formula; symmetry; case; method; result
Al2Bi2BaO7; R32, no. 155; Ge on the Bi site (Ge_Bi), 1 in every 8 substituted; HISS; "calculated widest band gap in the vicinity of the Fermi level 2.879 eV; calculated energy separation between the highest filled and lowest empty states 2.879 eV; net μ_spin per cell 1 μB; maximum local spin moment 0.130 μB"
Al2Co2Ge; P-3m1, no. 164; neutral Ge monovacancy (V_Ge), 30 atoms/cell; DFT (r2SCAN); "electronic density of states near the Fermi level (within about 0.4 eV) 0.587 states/eV per atom; spin polarisation in the vicinity of the Fermi level -25.65 %; net μ_spin per cell 5.249 μB; maximum local spin moment 0.892 μB"